First-principles data

CaMgSiS4 [Pnma] | an estimate of Eu²⁺'s light (r2SCAN+U ΔSCF and a learned potential's force constants, scaled to measurement) | predicted 5d → 4f emission energy E_em of Eu²⁺: 2.14 eV